VGaO3 (R-3) by MS-B86bl => largest on-site spin moment 1.851 μ_B
O (#136), P = 3 GPa by HISS => largest on-site spin moment 0.658 μ_B
Co1 F3 (#167) by HSE06 => largest on-site spin moment 3.360 μ_B [experiment: ordered moment = 4.4 μB (rhombohedral VF3 type, for Co, neutron diffraction)]
Rb4RuO4 (C2/m) by r2SCAN+D3(BJ)-ATM => largest on-site spin moment 1.125 μ_B